We ran LAK on Hf2Ti4SiGeO16 (Immm) and found that its direction-averaged hole mass mh (harmonic mean) is 2.054 m_0.
We ran DFT (PBEsol) on a neutral missing ruthenium atom in Sr2RuFeO6 (C2/m) (40 atoms per supercell, pure elements as reference) and found that its formation enthalpy is 2.47 eV.
We ran HSE06+D3(BJ) on lead substituting for antimony (next to 6 Se) in ScSbSe2Te (P1) (1 out of 6) and found that its theoretical largest energy gap near the Fermi level is 0.282 eV and its theoretical ε(lowest unoccupied) − ε(highest occupied) is 0.000 eV.
When the (11-20) surface of Ag6Cu (R-3m) (5.7 Å thick film) is calculated with EAM (force field), the E_surf is 1.03 J m-2.
When C substituting for N in FePdNi2N (P4/mmm) (1 in 6) is calculated with r2SCAN meta-GGA (remark: doubtful: it includes the strain energy of another functional's geometry), the ΔE_sub is 1.04 eV.
When TiTa2Nb2C4 (Cm) is calculated with PET-OMat-S (machine-learned potential), the formation energy from the elements is -0.69 eV atom⁻¹.
We ran DFT (PBEsol) on arsenic substituting for phosphorus in cristobalite-type PNO (I2_12_12_1) (1 out of 12) (remark: doubtful: two programs disagree under PBEsol) and found that its ΔE_sub is 3.25 eV.
When the (010) surface of NiPS (P21/c) (10.9 Å film) is calculated with r2SCAN meta-GGA, the mean nearest-neighbour (NN) spacing is 2.182 Å, the separation of the film's two opposite outermost atomic planes is 9.676 Å and the minimum interatomic distance is 2.125 Å.